First-principles data

[r2SCAN meta-GGA] non-crystalline In–Ga–Zn oxide with [In]:[Ga]:[Zn] = 10:1:1, In atom (bonded to 5 O; to 6 O without the defect; 2.24 Å from the defect) at an O vacancy with one H 2.7 Å away (charge -1; as H on metal; the missing O was bonded to 3 In; the metals nearest to the vacant site are Ga at 1.6 Å, In at 2.1 Å, In at 2.1 Å, In at 2.2 Å and In at 3.9 Å) (remark: such values missed their lab check, which had only other elements; a learned potential made the glass; it may ionize in a larger cell; metals trap two of the electrons, and in HSE06 such forms are almost never as stable as charge +1): ¹¹⁵In nuclear quadrupole coupling constant (C_Q) = -255 MHz, EFG asymmetry parameter η = 0.85
[transition-state theory on RPBE with r²SCAN+rVV10's prefactor] adsorbed Co monomer on a pseudomorphic Mo double layer on Ru(0001) (remark: not checked against measurements; functionals disagree on its spin; the added element's arrangement is assumed): k_hop per path along the easiest direction (T = 25 °C) = 3.5e+08 s⁻¹, k_hop per path along the easiest direction (T = 100 °C) = 2e+09 s⁻¹, k_hop per path along the easiest direction (T = 250 °C) = 1.4e+10 s⁻¹, k_hop per path along the easiest direction (T = 400 °C) = 4.3e+10 s⁻¹
[rev-vdW-DF2] CC(O)CHC(CF2)O* → CCCHC(CF2)O* + O* on Al/Cu-terminated θ-CuAl2(101): C-O bond length in the transition state (breaking bond) = 1.97 angstrom, rigid-slab imaginary frequency at the first-order saddle point, given as a positive number = 373 cm^-1, q_Bader(ads) at the TS = -3.88 e, ΔE_ZPE‡ for the forward reaction = -0.05 eV
[r²SCAN on HSE06 geometries] monoclinic HfO2, O-site S adjacent to interstitial Cu (S_O–Cu_i), charge +2, spin 1/2, on the O site with 3 Hf at a mean 2.08 Å, about C1 symmetry, nucleus: O with 1 Cu at 1.93 Å and 3 Hf at 2.12 to 2.26 Å, 1.93 Å from the atom with the most spin: e²qQ/h for ¹⁷O = -3.76 MHz, N↑ − N↓ in the atom's Voronoi cell = 0.089 electrons
[HISS] cubic GaAs, Ga-site Bi (Bi_Ga), total spin moment of 0 μB in the +2 charge state and 1 μB in the +1 charge state: offset ΔQ of the potential energy curve minima for charge states +2 and +1 = 1.55 amu^½ Å, ΔR_max between charge states +2 and +1 = 0.07 angstrom
[DFT (PBEsol)] HfC in Fm-3m, in tension along [100], other stresses relaxed (remark: the same calculation in r2SCAN missed its lab check; in r2SCAN an instability sets in before the peak): ideal tensile strength σ_ideal at the first Cauchy stress maximum = 36.1 GPa
[optB86b-vdW on r²SCAN geometries] cubic Al in Fm-3m, vacancy-mediated migration of Mo, replacing aluminum, with an aluminum-site vacancy as its partner (remark: the same calculation in r2SCAN missed its lab check on differences between solutes): intrinsic diffusion activation energy (equilibrium vacancies) = 2.73 eV, activation energy of diffusion at a fixed vacancy concentration = 2.21 eV
[B2GP-PLYP-D3(BJ)//ωB97X-D3(BJ)] the gas-phase dissociative ionization e⁻ + Rh(iPr-amd)(C2H4) → Rh(C2H4) + iPr-amd⁺ (rearranged) + 2 e⁻, iPr-amd: N,N'-diisopropylacetamidinato (remark: not checked against measurements): thermochemical onset at 0 K = 8.84 eV
[r²SCAN+rVV10] α-cristobalite SiO2(101) with 4.9 single silanols per nm², band of the bend of CH bonded to two C and Hf (the 5th highest in wavenumber of 5 such; 3 modes per cell) at the reacting site before the step O-Hf(C5H5)(OH)2* + H2O → O-Hf(OH)3* + CpH (earlier: HfCp(NMe2)3 binds at O-H and loses NMe2 as HNMe2, then H2O replaces the grafted group's NMe2 with OH, releasing HNMe2 (twice)), 1.6 nm² cell (remark: such values missed their lab check in r2SCAN+rVV10): intensity-weighted band center in the harmonic approximation = 819 cm^-1, harmonic wavenumber with deuterium substituted for hydrogen = 635 cm^-1
[HSE06 on r²SCAN geometries] InP in F-43m, ordered alloy with germanium at a site fraction x = 1/8 on the indium sublattice, neutral In7GeP8 supercell, space group F-43m, uniaxial tension along [111], all other stress components relaxed (remark: on a coarse k-mesh that may miss the band edges): Eg at the highest stress reached in r2SCAN (highest filled to lowest empty state, 0 if the impurity supplies carriers) = 0.00 eV
[TASK on r²SCAN geometries] rhombohedral InGaZnO4 (R3m) with V substituting for 11.1% of the Ga (1.4×10²¹ dopants per cm³), layered Ga/Zn ordering, periodically repeated neutral impurities of Cs symmetry, r2SCAN lattice of the pure host crystal, spin-orbit coupling not included (remark: not checked against measurements; another form is close in energy, and other methods may prefer it): ratio of doped to pristine conduction band velocity where EF would lie with one electron per dopant, corrected for the array's zone folding = 0.95, unfolded conduction band (CB) weight at the Fermi level for an electron density equal to the dopant density = 92 %, V contribution to the conduction band at the energy reached by filling it with one electron per dopant = 4.5 %, projection of the pristine host conduction band onto the atom the dopant replaces, at the Fermi energy assuming one electron per dopant = 2.1 %
[RPBE//rev-vdW-DF2] the reaction SiClI3* → SiClI2* + I* on Co/Si-terminated CoSi2(110) (remark: the reactant is unbound in this method, so this means little): forward activation barrier from the adsorbed reactant = 0.15 eV
[DFT (PBEsol)] diamond cubic Si in Fd-3m, interstitial Cu, neutral, 1 unpaired electron: d(Cu–Si) for the 4 closest Si atoms = 2.42 angstrom, distance from Cu to each of its 5th through 10th closest Si neighbors = 2.73 angstrom
[r²SCAN+rVV10] slab model of the orthorhombic Pca21 Hf0.5Zr0.5O2 (100) surface (free-standing, 6 cation layers), c-axis polar, Hf and Zr planes alternating, (1×2) cell, no adsorbates, 1 Mg substituted for Hf and 1 O vacancy in each 51 Å² cell, dopants in the first cation layer at the face of lower vacuum level before doping (remark: not checked against measurements): ECN_av(Mg) = 3.8, mean magnesium bond length ⟨d⟩ = 1.934 angstrom, mean QTAIM charge of Mg = 1.66 e, distance from the O vacancy to the nearest Mg atom = 2.88 angstrom, bond-vector change averaged over bonds far from the dopants = 0.01 angstrom
[r2SCAN meta-GGA] a-In-Zn-O (cation ratio In:Zn = 5:1), O atom (neighbours In at 2.08 Å (which has 6 O), In at 2.09 Å (5 O), In at 2.17 Å (5 O); 2.35 Å from the defect) at interstitial H (charge -1; as H on metal; nearest metals Zn at 1.7 Å, In at 1.9 Å, In at 2.3 Å, In at 3.1 Å and In at 3.4 Å) (remark: such values missed their lab check; a learned potential made the glass; usually not the lowest form at this charge; the sign means little, as η is near 1): nuclear quadrupole coupling constant C_Q of ¹⁷O = -2.67 MHz, EFG asymmetry parameter η = 0.95
[r2SCAN meta-GGA] In2O3 in the amorphous state, O atom (bonded to 4 In; 2.73 Å from the defect) at an O vacancy (charge +2; the missing O was bonded to 3 In; nearest metals In at 2.2 Å, In at 2.4 Å, In at 2.6 Å, In at 3.0 Å and In at 3.4 Å) (remark: such values missed their lab check; a learned potential made the glass): nuclear quadrupole coupling constant C_Q of ¹⁷O = 1.67 MHz, EFG asymmetry parameter η = 0.44
[G0W0@ωB97X-D3(BJ)//ωB97X-D3(BJ)] gaseous Hf(NMe2)4, name: tetrakis(dimethylamido)hafnium (TDMAH) (remark: not checked against measurements): binding energy of occupied level 1, counted from the highest, with levels of like energy grouped = 7.8 eV, binding energy of occupied level 2, counted from the highest, with levels of like energy grouped = 8.2 eV, binding energy of occupied level 3, counted from the highest, with levels of like energy grouped = 8.4 eV, binding energy of occupied level 4, counted from the highest, with levels of like energy grouped = 10.9 eV, binding energy of occupied level 5, counted from the highest, with levels of like energy grouped = 11.2 eV, binding energy of occupied level 6, counted from the highest, with levels of like energy grouped = 12.8 eV
[r²SCAN + harmonic transition-state theory] cubic Au in Fm-3m, C interstitial migration, p(CH4) = p(H2) = 1 bar, assuming a dilute solution and no compound formation (remark: this method missed its lab check on diffusivities): log10 P (permeability in atoms/m/s, T = 100 °C) = -50.2, log10 P (permeability in atoms/m/s, T = 400 °C) = -15.3, log10 P (permeability in atoms/m/s, T = 800 °C) = 1.1
[HISS] C_O with added H near the a-HfO2/a-InGaZn4O7 interface, 0.2 angstroms inside the HfO2 (amorphous) from interface 1 (remark: one site in one model; includes a wider rearrangement of the stack; the passivant doesn't stay bonded at the defect; not checked against measurements): H binding energy at fixed charge state q = +4 (free-atom reference, positive = bound) = 1.21 eV, H binding energy at fixed charge state q = +3 (free-atom reference, positive = bound) = 2.80 eV, H binding energy at fixed charge state q = +2 (free-atom reference, positive = bound) = 1.99 eV, H binding energy at fixed charge state q = +1 (free-atom reference, positive = bound) = 3.03 eV, detachment energy of hydrogen as a free atom when the Fermi level lies at the conduction band edge of amorphous InGaZn4O7 = 2.14 eV
[r2SCAN meta-GGA] Ir self-diffusion along the coincidence interface of Ir(111) with bcc Ta(110), domain matching at 6:5 surface unit cells, 19.5° twist, Ta carrying strains of 0.8% and -1.3% (remark: this method missed its lab check; an idealized interface; metastable, as the host can rebuild around the defect): [-101] diffusion activation energy, migration plus any defect formation = 2.91 eV, [1-21] diffusion activation energy, migration plus any defect formation = 2.99 eV
[r2SCAN meta-GGA] a-In-Ga-O (cation ratio In:Ga = 3:1), In atom (bonded to 6 O at 2.12 to 2.28 Å), non-defective cell, melt-quench realization 5 (remark: such values missed their lab check, which had only other elements; a learned potential made the glass): ¹¹⁵In nuclear quadrupole coupling constant (C_Q) = 113 MHz, EFG asymmetry parameter η = 0.22
[r2SCAN meta-GGA] amorphous In-Ga-Zn oxide (In:Ga:Zn = 3:2:1), In atom (bonded to 6 O; 3.67 Å from the defect) at an O vacancy with one H 2.3 Å away (charge -1; as H on metal; the missing O was bonded to 2 In and 2 Ga; the metals nearest to the vacant site are In at 1.8 Å, Ga at 2.2 Å, In at 2.4 Å, Ga at 2.4 Å and In at 2.8 Å) (remark: such values missed their lab check, which had only other elements; a learned potential made the glass; metals trap two of the electrons, and in HSE06 such forms are almost never as stable as charge +1): ¹¹⁵In nuclear quadrupole coupling constant (C_Q) = 120 MHz, EFG asymmetry parameter η = 0.56
[optB88-vdW//rev-vdW-DF2] reaction Rh(EtCp)(chd)* + O* → Rh(EtCp)* + cyclo[CH(O)CHCH2CH2CHCH]* on Rh(211) precovered with 7.9 O per nm², 1.78 nm² cell, chd: 1,3-cyclohexadiene (remark: the same calculation in rev-vdW-DF2 missed its lab check on clean surfaces' barriers; the layer rearranges into a higher form than its reference, and a lower one may exist; an adsorbate's ring lies on the surface, and has nearly left its metal; the barrier may be too high, as the path starts above the reactants' lowest state; the barrier may be too low, as DFT didn't follow the whole path; DFT didn't follow the whole path): Ea relative to separately adsorbed reactants = 2.92 eV
[transition-state theory on ωB97M-V//r²SCAN+rVV10] Si0.5Ge0.5(100), with OH on each dimer's Si and H on its Ge, on alternate sides of the row, reaction O-H* + InMe3 → O-InMe2* + CH4 (first ligand exchange), 1.22 nm² cell (remark: r2SCAN+rVV10 missed its lab check on barriers; one random arrangement of the alloy): log10 of the gas-surface reaction rate in s⁻¹ per free site at a reactant gas pressure of 1 Torr and 100 °C = 0.8, log10 of the gas-surface reaction rate in s⁻¹ per free site at a reactant gas pressure of 1 Torr and 200 °C = 0.5, log10 of the gas-surface reaction rate in s⁻¹ per free site at a reactant gas pressure of 1 Torr and 300 °C = 0.2, log10 of the gas-surface reaction rate in s⁻¹ per free site at a reactant gas pressure of 1 Torr and 400 °C = 0.1, log10 of the rate constant in s⁻¹ from the adsorbed state at 100 °C = 1.3, log10 of the rate constant in s⁻¹ from the adsorbed state at 200 °C = 3.7